BaPb14Ti16SnO48 (P4mm, No. 99) by r2SCAN meta-GGA → ΔHf -2.59 eV/atom
Sr3Mg3Mn2Pt4O18 (C2/m, No. 12) by r2SCAN meta-GGA → ΔHf -1.96 eV/atom
ZnCN2 (P42/mmc, No. 131) by r2SCAN+rVV10 → ΔHf -0.12 eV/atom
BaLaNbVO6 (P-421m) by r2SCAN meta-GGA → ΔHf -3.16 eV/atom
K6Mg3As4S14 (I213, No. 199) by HSE06 hybrid DFT → ΔHf -0.94 eV/atom
Ba3LaAlSiO8 (Pc, No. 7) by r2SCAN meta-GGA → ΔHf -3.31 eV/atom
MgBeGe2As4 (I-4, No. 82) by r2SCAN meta-GGA → ΔHf -0.26 eV/atom
CrNbVO6 (P312, No. 149) by r2SCANh → ΔHf -2.70 eV/atom